First-principles data

compound & case & method & remark & result \\
\hline
the reaction MoO(PhEt)* → MoO* + PhEt* on Mo(111) & PhEt: ethylbenzene & rev-vdW-DF2 & - & molybdenum-carbon distance in the activated complex (bond being broken) 2.98 Å; ν‡ (magnitude of the imaginary frequency, fixed slab) 23 1/cm; net Bader charge on the adsorbate in the activated complex -1.68 e; zero-point energy correction to the forward activation energy -0.06 eV \\
reaction Mo(C6H6)* → Mo* + C6H6* on Si-terminated hexagonal MoSi2(10-11) & - & rev-vdW-DF2 & the saddle has no imaginary mode on a rigid slab; a much lower path may exist; DFT didn't follow the whole path & molybdenum-carbon distance in the activated complex (bond being broken) 2.49 Å; net Bader charge on the adsorbate in the activated complex -0.73 e; zero-point energy correction to the forward activation energy -0.10 eV \\